Calculated properties

| compound | space group | system | theory | remark | result |
|---|---|---|---|---|---|
| Cs2F6Ge | Fm-3m | - | r2SCAN | - | electron effective mass 0.62 m₀ |
| PbPtSe | Pca2_1 | - | rev-vdW-DF2 | - | formation enthalpy -0.31 eV atom⁻¹ |
| Al2NP | Pmn2_1 | at 3 GPa | r2SCAN | - | average volume per atom 14.3 Å³/atom |
| Se2Zr | R-3m | - | r2SCAN+rVV10 | - | average volume per atom 26.3 Å³/atom |
| GePt2 | P-62m | fixed Ni2Ge cell | optB88-vdW | - | computed band gap 0.00 eV |
| GeMoO6SiSn | R3 | - | r2SCAN | doubtful: it includes the strain energy of another functional's geometry | formation enthalpy -1.91 eV atom⁻¹ |
| L21 GdInPd2 | - | (001)-plane biaxial strain: +2% | PBEsol+DMFT | - | largest long-lived d-shell local moment in the paramagnetic state 0.010 Bohr magnetons; largest unscreened (instantaneous) d-shell local moment 0.728 Bohr magnetons; QP mass enhancement 1.010 |
| CaPtAu2 | P4/mmm | - | optPBE-vdW | - | Debye temperature derived from elastic moduli 190.2 K |